Computed values

1. Hf4Ta4Ga3Si [P2]: r²SCAN+SOC (remark: doubtful: it includes the strain energy of another functional's geometry) alloy formation enthalpy from the Ima2 parent compounds HfTaGa and HfTaSi -4.933 meV per atom